Computed values

[DFT (LDA)] FeCoPt in P63/mmc, at 4.5 GPa: volume = 11.9 Å³ per atom
[EAM (force field)] TiCu5 in No. 216, +1.5% uniaxial strain along [110]: volume = 13.2 Å³ per atom